ordered Zr<sub>0.5</sub>Ti<sub>0.5</sub>N [P4/mmm, #123], neutral N-site vacancy (next to 4 Ti and 2 Zr), +1.5% biaxial strain in the (001) plane, 32-atom supercell | PBEsol | DOS within ~0.4 eV of E<sub>F</sub> 0.411 states/eV per atom
Ag<sub>6</sub>SbAsO<sub>8</sub> [P23, #195] | LDA | DOS within ~0.4 eV of E<sub>F</sub> 0.344 states/eV per atom | ΔE<sub>mix</sub> vs. P-43n Ag<sub>3</sub>AsO<sub>4</sub> and P-43n Ag<sub>3</sub>SbO<sub>4</sub> 5.659 meV/atom